Calculated properties

compound; symmetry; case; method; remark; result; measured
CaSn2S3; I4/mmm, #139; (110) face, 5.7 Å film; r2SCAN+SOC; -; calculated bandgap energy 1.9 eV; -
Sr3Cr2O8; C2, #5; (100) face, 4.3 Å film; HSE; doubtful: it includes the strain energy of another functional's geometry; surface energy per unit area 0.8 J/m2; -
Ga2AsSb; P3m1, #156; Ge-for-Ga substitution (GeGa) (next to 4 Sb), 1 in 16; SG4; doubtful; substitution energy E_sub 0.8 eV; -
In3Ga2As4Sb; R3m, #160; (11-20) face, 8.5 Å film; DFT-LDA; -; IP 5.1 eV; -
BaYPt2P2; P-3m1, #164; (11-20) face, 10.3 Å film; r2SCAN+D3(BJ)-ATM+SOC; -; vacuum work function 3.5 eV; -
Pb5SnS3Se3; P3m1, #156; Sb-for-S substitution (SbS) (site 1 of 3), 1 in 9; HSE; -; "calculated widest band gap in the vicinity of the Fermi level 0.339 eV; maximum local spin moment 0.110 Bohr magnetons"; -
InGaAl8As4Sb6; Pm, #6; -; r²SCAN; -; average electron effective mass 0.10 mₑ; -
HgZnO2; R-3m; (11-20) surface, 9.6 Å film; SCAN+rVV10; -; conduction band minimum below the vacuum level 4.5 eV; -
WFeIr2; I4/mmm, #139; (100) face, 7.7 Å film; GGA-PBEsol; -; "D(E) averaged from about 0.2 eV below to about 0.2 eV above EF 1.054 states/eV per atom; spin polarisation near the Fermi level -11.56 %; maximum local spin moment 2.600 Bohr magnetons"; -
CuTa2O6; P-1, #2; -; LDA+U; not the ground state; calculated bandgap energy 1.4 eV; CuTa2O6 (phase not stated): band gap = 2.4 eV
Cd7HgS7Se; Cm, #8; -; GGA-PBEsol; -; "calculated widest band gap in the vicinity of the Fermi level 0.757 eV; calculated gap between the highest occupied and lowest unoccupied levels 0.757 eV"; -
Nb3Mo5; Im-3m, #229; neutral missing Nb atom (VNb), 32-atom cell; GGA-PBEsol; -; D(E) averaged from about 0.4 eV below to about 0.4 eV above EF 0.690 states/eV per atom; -
Cd4ZnO5; R3m, #160; (11-20) face, 3.5 Å film; HISS; -; IP 6.5 eV; -
FeNi5W2; I4/mmm, #139; -; WC; doubtful: it includes the strain energy of another functional's geometry; energy of mixing ΔE_mix (reference states: Fe3W and Ni3W, both in space group Pm-3m) -64.50 meV atom⁻¹; -
Y2CuGa; P4/mmm; (110) surface, 7.3 Å film; DFT-LDA; -; D(E) averaged from about 0.2 eV below to about 0.2 eV above EF 0.848 states/eV per atom; -
Ba3Fe2InO9; P-3m1, #164; Al-for-Fe substitution (AlFe), 1 in 4; r²SCAN; doubtful; spin polarisation near the Fermi level -21.19 %; -
Cs2KIrF6; Fm-3m; Sb substituting for Ir, 1 in 4; HSE; -; "calculated widest band gap in the vicinity of the Fermi level 4.623 eV; calculated gap between the highest occupied and lowest unoccupied levels 4.623 eV"; -
LaBrI2; P21/m, #11; -; HSE; -; volume per atom 37 Å³/atom; -
HgIn2PbBr4; C2/m, #12; -; r²SCAN; -; average distance between In and its 8 nearest neighbours 3.350 Å; -
TiIrCoSi; F-43m, #216; (110) face, 6.3 Å film; GGA-PBEsol; not the ground state; "D(E) averaged from about 0.2 eV below to about 0.2 eV above EF 0.610 states/eV per atom; spin polarisation near the Fermi level 0.74 %; maximum local spin moment 0.493 Bohr magnetons"; -
Hf4TaSb4; I4/m, #87; -; GGA-PBEsol; -; "D(E) averaged from about 0.4 eV below to about 0.4 eV above EF 0.729 states/eV per atom; energy of mixing ΔE_mix (reference states: Hf5Sb4 and Ta5Sb4, both in space group I4/m) -37.95 meV atom⁻¹"; -
PbTe2; Pa-3, #205; (001) face, 11.4 Å film; HSE; doubtful: it includes the strain energy of another functional's geometry; surface energy per unit area 0.2 J/m2; -
Sc2ZrO; Cmmm, #65; (100) face, 4.8 Å film; HSE; doubtful: it includes the strain energy of another functional's geometry; surface energy per unit area 1.3 J/m2; -
Co7Cu; Fm-3m, #225; Ag-for-Cu substitution (AgCu), 1 in 4; GGA-PBEsol; -; substitution energy E_sub 1.2 eV; -
NiSbO2; C2221; neutral O vacancy, 32-atom cell, from the pure elements; r²SCAN; -; E_f 3.0 eV; -
Mn2Pt5Zn; Pbam, #55; (100) face, 8.1 Å film; HSE; -; vacuum work function 4.5 eV; -
NpB12; Fm-3m, #225; (001) face, 11.1 Å film; r²SCAN; -; "D(E) averaged from about 0.2 eV below to about 0.2 eV above EF 0.160 states/eV per atom; spin polarisation near the Fermi level -27.52 %; maximum local spin moment 3.307 Bohr magnetons"; -
WRu2Pt; Cmcm, #63; -; r²SCAN; -; formation energy -0.2 eV per atom; -
TiCuAl5; Cm, #8; -; mBEEF; -; D(E) averaged from about 0.4 eV below to about 0.4 eV above EF 0.545 states/eV per atom; -
UFe8Al4; C2/m, #12; neutral antisite Al on the Fe sublattice (AlFe) (site 2 of 2), 26-atom cell; DFT-LDA; doubtful; "D(E) averaged from about 0.4 eV below to about 0.4 eV above EF 1.087 states/eV per atom; spin polarisation near the Fermi level -18.27 %; total magnetic moment per cell 18.84 Bohr magnetons; maximum local spin moment 1.951 Bohr magnetons"; -
MoVC2; -; (10-10)-oriented slab, about 10 Å thick, with B for the outermost C; r²SCAN; -; D(E) averaged from about 0.2 eV below to about 0.2 eV above EF 0.656 states/eV per atom; -
MoN; P63/mmc, #194; Rh-for-Mo substitution (RhMo) (site 1 of 2), 1 in 16; HSE; -; D(E) averaged from about 0.4 eV below to about 0.4 eV above EF 0.302 states/eV per atom; -